Computed values

o-HfO2 (Pca2_1), N–N complex (N_O–N_O), charge +3, spin 1/2, on the O site with 3 Hf at a mean 2.10 Å and the O site with 4 Hf at a mean 2.18 Å, about C1 symmetry, nucleus: Hf with 5 O at 1.96 to 2.16 Å and 2 N at 2.24 to 2.40 Å, 2.4 Å from the atom with the most spin; PBEsol on HSE06 geometries (remark: the electron may be partly the host's own; the isotropic part lacks core polarization); isotropic hyperfine coupling constant of ¹⁷⁷Hf -12.0 MHz; dipolar ¹⁷⁷Hf hyperfine coupling constant T (A∥ = a_iso + 2T) 7.16 MHz